Calculated properties

When Ni₄SrB (P6/mmm, #191) is calculated with r²SCAN, the elastic shear modulus is 59 GPa and the Young's modulus of elasticity is 155 GPa. We ran r²SCAN on RuTa₃ (Fm-3m, #225) and found that its elastic shear modulus is 85 GPa and its Young's modulus of elasticity is 229 GPa. We ran r²SCAN on HfAl4C4 (P-6m2) and found that its elastic shear modulus is 114 GPa and its Young's modulus of elasticity is 282 GPa. When Pt₁₆Ni₁₆Ge₆Si₂₄BAs (P1, #1) is calculated with r²SCAN, the elastic shear modulus is 79 GPa and the Young's modulus of elasticity is 205 GPa. We ran r²SCAN on Ta₃Ti₉KC₈O₆ (P31m, #157) and found that its elastic shear modulus is 55 GPa and its Young's modulus of elasticity is 142 GPa. We ran r²SCAN on BaV4O10 (C2/m) and found that its elastic shear modulus is 48 GPa and its Young's modulus of elasticity is 124 GPa. When Al₄Be₁₅O₂₁ (Cm, #8) is calculated with r²SCAN, the elastic shear modulus is 156 GPa and the Young's modulus of elasticity is 376 GPa. When Ba5In3HfNb3O18 (C2/m) is calculated with r²SCAN, the elastic shear modulus is 90 GPa and the Young's modulus of elasticity is 227 GPa.